{"compound": "cubic Ta3MoC4", "space_group": "Pm-3m", "method": "HSE06 hybrid DFT", "density of states within about 0.4 eV of the Fermi energy [states/eV per atom]": 0.323}
{"compound": "orthorhombic Y2Pd3AgAl4", "space_group": "C222", "system": "In_Pd center (4-fold site), 1 of 9 replaced", "method": "GGA-PBEsol", "density of states within about 0.4 eV of the Fermi energy [states/eV per atom]": 0.570}
{"compound": "orthorhombic TiNbSi4", "space_group": "F222", "method": "DFT-LDA", "density of states within about 0.4 eV of the Fermi energy [states/eV per atom]": 0.292}
{"compound": "orthorhombic Y4PtAl3", "space_group": "Pmm2", "method": "r²SCAN+SOC", "density of states within about 0.4 eV of the Fermi energy [states/eV per atom]": 0.762}
{"compound": "monoclinic Y2NiGe6", "space_group": "Pm", "system": "La_Y center (10-fold site), 1 of 8 replaced", "method": "GGA-PBEsol", "density of states within about 0.4 eV of the Fermi energy [states/eV per atom]": 0.286}
{"compound": "hexagonal BaMg6Zn4", "space_group": "P-6m2", "method": "BEEF-vdW", "remark": "doubtful", "density of states within about 0.4 eV of the Fermi energy [states/eV per atom]": 0.417}
{"compound": "monoclinic Hf2TaSe3Te3", "space_group": "Cm", "method": "MGGAC", "density of states within about 0.4 eV of the Fermi energy [states/eV per atom]": 0.363}
{"compound": "tetragonal PdAgSn4", "space_group": "P4/mmm", "method": "DFT-LDA", "remark": "doubtful", "density of states within about 0.4 eV of the Fermi energy [states/eV per atom]": 0.466}